[PBEsol in Quantum ESPRESSO on r²SCAN+rVV10 geometries] substrate-free ZrO2 film with a thickness of 12 cation layers, cut parallel to the (100) plane of the polar Pca21 crystal, polar c axis, bare surfaces (remark: not checked against measurements): surface energy per unit area (mean of both faces) = 1.5 J/m²
[r²SCAN] 2H-tungsten(IV) selenide, hydrogen-chlorine pair (H_{i}–Cl_{Se}), 2H polytype, at the measured lattice, charge 0, atom: W with 1 H at 1.62 Å and 5 Se at 2.49 to 2.52 Å, 1.6 Å from the defect: ground-state Bader charge of W = 1.08 e, Δq_Bader(W) relative to the pristine bulk = 0.00 e
[transition-state theory on PBE0-D3(BJ)] gas-phase reaction BH2(CF3) → BH + CHF3 (remark: not checked against measurements): log10 k∞ (s⁻¹) at 200 °C = -30.5, log10 k∞ (s⁻¹) at 300 °C = -22.8, log10 k∞ (s⁻¹) at 400 °C = -17.4
[r²SCAN] PbS (Fm-3m), cleavage on the (100) plane, cut between atomic planes 2.99 Å apart, with Pb and S outermost on both sides (remark: not checked against measurements): unrelaxed work of separation (both surfaces combined) = 0.641 J/m², maximum traction under rigid separation = 4.69 GPa, separation δ at maximum traction = 0.45 angstrom, rigid W_sep per broken bond = 0.36 eV